DFT results

alpha-Al<sub>2</sub>O<sub>3</sub>, V<sub>Al</sub>–Si<sub>Al</sub> pair, charge 0, spin 1, about C1 symmetry, nucleus: Si with 6 O at 1.75 to 1.88 Å, part of the defect, 3.8 Å from the atom with the most spin by r²SCAN on HSE06 geometries → Voronoi spin population of the atom 0.000 electrons
the reaction Ti(N(CH3)2)3(Cp)* + H* → Ti(N(CH3)2)2(Cp)* + HN(CH3)2* on Si-terminated C49-TiSi2(021) (axes a < c < b) by harmonic transition-state theory on r²SCAN+rVV10//rev-vdW-DF2 (remark: the same calculation in rev-vdW-DF2 missed its lab check on barriers; the saddle is only one stage's, and another may be higher; DFT didn't follow the whole path) → common logarithm of the rate constant of the forward reaction in s⁻¹ per site, at 200 °C and unit coverages -1.4, common logarithm of the rate constant of the forward reaction in s⁻¹ per site, at 300 °C and unit coverages 1.0, common logarithm of the rate constant of the forward reaction in s⁻¹ per site, at 400 °C and unit coverages 2.8, log10 of the site-normalized backward rate constant in s⁻¹ at unit coverages, 300 °C -6.9
otherwise Cl-terminated Si(001)-(2×1) with rebonded SB steps, reaction CH3* + H* → CH4(g) (recombinative desorption) at two neighbouring rebonded atoms at a step's foot (Ge-CH3 and Ge-H), 4.73 nm² simulation cell by r²SCAN+rVV10 → TS distance between the C and H atoms that become bonded 1.42 Å, TS bond length of the Ge–C bond that is cleaved 2.22 Å, TS bond length of the Ge–H bond that is cleaved 1.91 Å, lower-bound estimate of the transition structure's imaginary frequency 1267 cm⁻¹
HfO<sub>2</sub> in the tetragonal P42/nmc phase with 3.12% silicon and 3.12% tin substitution on the cation sublattice, zero stress, one Hf<sub>30</sub>SiSnO<sub>64</sub> special quasirandom structure (SQS) by HSE06 hybrid DFT (remark: the same calculation in r2SCAN+rVV10 missed its lab check; the tetragonal cell is distorted, and is tetragonal only on average) → mean static dielectric constant at fixed strain 28.9, lowest principal static dielectric constant at constant strain 18.2, intermediate principal clamped static permittivity ε^S 30.8, maximum principal static dielectric constant, strain-clamped 37.6
amorphous In-Zn mixed oxide with a molar In-to-Zn ratio of 1:2, Zn atom (neighbours O at 1.93, 1.93 and 1.94 Å; H at 1.78 Å; nearest metal Zn at 3.07 Å; 1.78 Å from the defect) at interstitial H (charge 0; as H on metal; nearest metals Zn at 1.8 Å, Zn at 1.8 Å, In at 3.0 Å, In at 3.1 Å and Zn at 3.2 Å) by HSE06 on r²SCAN geometries (remark: a learned potential made the glass; the structure isn't a minimum in HSE06; the isotropic part lacks core polarization; this form is never the stable one in HSE06) → a<sub>iso</sub>(⁶⁷Zn) -39.2 MHz, smallest-magnitude principal component of the zinc-67 hyperfine interaction -20.4 MHz, principal ⁶⁷Zn HFCC (middle in magnitude) -47.0 MHz, principal ⁶⁷Zn HFCC (largest in magnitude) -50.3 MHz
c-Si, point defect Sc<sub>i</sub>, total magnetization (μB): 0 for q = +3, 1 for q = +2 by DD-r²SCAN (remark: such values missed their lab check) → vertical emission energy for radiative electron capture at charge state +3 1.02 eV, vertical photoionisation energy for electron release from charge state +2 1.13 eV, vertical photoionization energy for hole emission from charge state +3 0.13 eV
non-crystalline In–Ga–Zn oxide with [In]:[Ga]:[Zn] = 3:1:1, In atom (bonded to 5 O; 2.90 Å from the defect) at interstitial H (charge -1; as H on metal; nearest metals In at 2.0 Å, In at 2.0 Å, In at 2.8 Å, In at 2.9 Å and In at 3.0 Å) by r2SCAN meta-GGA (remark: not checked against measurements; a learned potential made the glass; usually not the lowest form at this charge; includes a lasting rearrangement of the glass; without the cell's charged background, about 0.2 eV higher per unit of positive charge; with the core hole its sign may differ) → initial-state In 1s core-level shift (CLS) from the mean In binding energy in the defect-free film 0.03 eV, initial-state In 1s core-level binding energy shift relative to the same atom in the defect-free structure 0.01 eV
a-HfO<sub>2</sub> with an OH site density of 6.7 sites/nm², reaction Ru(dmpd)2 → Ru(dmpd)* + dmpd* (Ru(dmpd)2 = bis(2,4-dimethylpentadienyl)ruthenium), 1.19 nm² supercell, gas pressure 10 Pa by transition-state theory on optB88-vdW//r²SCAN+rVV10 (remark: r2SCAN+rVV10 missed its lab check on sticking probabilities; a lower path may exist; crowded by its periodic images; one patch of a glass that a learned potential made; other bonds change too; the saddle may be that of another motion; with estimated vibrations) → decadic logarithm of the rate coefficient in s⁻¹ for reaction out of the adsorbed state at 250 °C -15.6
a-SiO<sub>2</sub> terminated by OH at an areal density of 4.1 nm⁻², band of the O-H stretch of hydrogen-bonded OH bonded to Si (one mode per cell) at the reacting site after the step O-H* + O-SiCl3* → (O)2SiCl2* + HCl (earlier: SiCl4 binds at O-H and loses Cl as HCl), slab model with a cell area of 1.5 nm² by rev-vdW-DF2 (remark: not checked against measurements; one small patch, and a learned potential made the glass; the product may have lower forms) → I<sub>IR</sub> per cell (E ⊥ surface) 5.4 km/mol
clean W(110) surface, reaction MoF6 → MoF5* + F* at a full inhibitor layer of trimethoxy(propyl)silane (bound by Si(nPr)(OMe)3 → SiC5H13O2* + CH2O* + ½ H2; 2.0 per nm²), less one molecule per cell,, 1.48 nm² periodic slab model by rev-vdW-DF2//r²SCAN+rVV10 (remark: not checked against measurements; from a constrained structure, not a true saddle; other bonds change too; the reference layer relaxed to a lower form) → apparent barrier (transition state vs. separated reactants) -3.33 eV, activation energy from the adsorbed state -0.07 eV, E<sub>TS</sub>(inhibited) − E<sub>TS</sub>(uninhibited), each at its best site -0.72 eV
gaseous tris(isopropylcyclopentadienyl)lanthanum (La(iPrCp)3), C atom (bonded to 3 H and C; the lower in binding energy of 2 such; one of 4 alike), isolated molecular species by r²SCAN ΔSCF on r²SCAN+rVV10 geometries (remark: its lab check passed, but lacked some of these elements) → C 1s binding energy (referenced to the vacuum level, calibrated to one measured line) 290.16 eV, C 1s binding energy shift relative to C bonded to 4 H in gas-phase CH<sub>4</sub> -0.68 eV, initial-state contribution to the C 1s core-level shift relative to C bonded to 4 H in gas-phase CH<sub>4</sub> 0.32 eV, screening term in ΔE<sub>B</sub>(C 1s) relative to C bound to 4 H in CH<sub>4</sub>(g) -1.00 eV
adsorbed SiCl on the Co/Si-terminated (110) surface of CoSi<sub>2</sub>, periodic surface cell of 1.21 square nanometres by rev-vdW-DF2 (remark: lies above a mixture of thinner and denser layers in rev-vdW-DF2) → surface work function at 3.3 adsorbates/nm² 5.41 eV, average Bader charge per adsorbate at a coverage of 3.3 nm⁻² 0.03 e, surface work function at 4.9 adsorbates/nm² 5.49 eV, average Bader charge per adsorbate at a coverage of 4.9 nm⁻² 0.07 e, surface work function at 8.2 adsorbates/nm² 5.37 eV, average Bader charge per adsorbate at a coverage of 8.2 nm⁻² 0.09 e
zinc-blende GaAs (F-43m), point defect Be<sub>Ga</sub>, charge state -1 by HSE06 hybrid DFT → onsite force constant Φ<sub>ii</sub> of the beryllium atom along any direction 7.2 eV/Å²
the Σ7 (321)[-111] symmetric tilt grain boundary in L12 Al3Sc by r2SCAN meta-GGA → largest cavity radius, center to nearest nucleus 2.30 Å
gas-phase dissociative ionization e⁻ + GeEtCl → GeCl + C2H5⁺ + 2 e⁻ by B2GP-PLYP-D3(BJ)//ωB97X-D3(BJ) (remark: not checked against measurements) → thermodynamic threshold (T = 0 K) 10.62 eV
amorphous In-Ga-Zn oxide (In:Ga:Zn = 4:1:1), O atom (bonded to 3 In and 1 Zn; 2.70 Å from the defect) at an O vacancy holding two H (charge +2; as one H on metal and a hydroxyl; the missing O was bonded to 2 In, 1 Ga and 1 Zn; nearest metals In at 1.6 Å, Ga at 2.4 Å, In at 2.5 Å, Zn at 2.8 Å and In at 3.7 Å) by LAK on r²SCAN geometries (remark: such values missed their lab check; a learned potential made the glass) → ¹⁷O quadrupole coupling constant (C_Q) 3.37 MHz
amorphous In-Ga mixed oxide with a molar In-to-Ga ratio of 1:1, O atom (bonded to 2 In and 1 Ga at 1.83 to 2.19 Å), non-defective cell, melt-quench realization 4 by r²SCAN with semicore states (remark: such values missed their lab check; a learned potential made the glass) → ¹⁷O quadrupole coupling constant (C_Q) 5.01 MHz
InGaZnO<sub>4</sub> (amorphous, 6.9 surface OH per nm²), surface Ga atom (bonded to 4 O; 1.6 Å below the adsorbate-free surface's top heavy atom) beside the adsorbed product of the step O-H* + O-GaMe2* → (O)2GaMe* + CH4 (earlier: GaMe3 binds at O-H and loses Me as CH4), surface concentration Γ = 0.86 nm⁻² by HSE06 ΔSCF on r²SCAN+rVV10 geometries (remark: its lab check passed, but had no case like this; one small patch, and a learned potential made the glass; the surface is metastable, as it has a lower form; the product may have lower forms) → Ga 2p3/2 CLS relative to the substrate component 0.23 eV
ScF<sub>3</sub>(100), fivefold site, ligand transfer F* + BCl3 → Cl* + BFCl2, which hands Cl to a top Sc atom (originally bonded to 5 F), in-plane supercell area: 1.62 nm2 by ωB97M-V//r²SCAN+rVV10 (remark: not checked against measurements) → ΔE<sub>ads</sub> before reaction (negative if bound) -1.31 eV, energy change of reaction, separated reactants to products after desorption -0.63 eV, final-state energy before desorption, relative to the separated reactants -1.93 eV, ΔE<sub>des</sub> of the gaseous product 1.30 eV
step NH<sub>2</sub>* + O* → NH* + OH* on TaSi<sub>2</sub>(10-12) with Si termination by rev-vdW-DF2 (remark: this method missed its lab check; the surface itself rearranges; the barrier may be too low, as DFT didn't follow the whole path) → activation energy E<sub>a</sub> (reference: reactants adsorbed separately) 1.09 eV
clean Ru(0001) surface, reaction Ru(dmbd)(CO)3 → Ru(dmbd)(CO)2* + CO* (Ru(dmbd)(CO)3 = tricarbonyl(2,3-dimethylbutadiene)ruthenium) at a full inhibitor layer of ethanol (bound by EtOH → C2H5O* + ½ H2; 5.7 per nm²), less one molecule per cell,, 1.57 nm² periodic slab model by r²SCAN+rVV10 (remark: the inhibitors move aside, over an unknown barrier) → reacting Ru-C distance at the transition state (shorter of two) 1.88 Å, reacting Ru-C distance at the transition state (longer of two) 2.57 Å, transition-state Ru–Ru distance between the reacting atoms 2.76 Å
AlF3 adsorbed on Al/Rh-terminated RhAl(110) by optB88-vdW//rev-vdW-DF2 (remark: the same calculation in rev-vdW-DF2 missed its lab check) → adsorption energy, with more negative values meaning stronger binding -2.10 eV, E<sub>form</sub> (ref. Al(s), HF(g), H<sub>2</sub>(g)) -6.17 eV
rutile SnO<sub>2</sub>, point defect H<sub>i</sub>, charge state +1, Cs symmetry by RPBE at r²SCAN's lattice → H-O bond distance at the defect site 1.002 Å, H···O distance from the defect H atom to the nearest acceptor it points toward 1.867 Å
Sc-substituted rutile TiO<sub>2</sub> (8-f.u. supercell, 2 Sc_Ti, 1 oxygen vacancy), lowest-energy configuration found, (001) film under 0% biaxial strain, space group Imm2, ideal rutile axes with a ≤ b, single domain, 0 K, constant strain by DFT (PBEsol) (remark: the same calculation in r2SCAN+rVV10 missed its lab check; undoped rutile TiO2 comes out much too soft) → average static dielectric constant 40.0, out-of-plane static dielectric constant 41.3, total (electronic + ionic) dielectric constant along a 39.3, ε<sub>b</sub>(0) 39.3, zero-frequency relative permittivity for E ∥ c 41.3